CoSn (P213) by r²SCAN => bulk modulus K 129 GPa
trigonal Ba2H6Mg (P-3m1) by r²SCAN => cell volume per atom 14 Å³/atom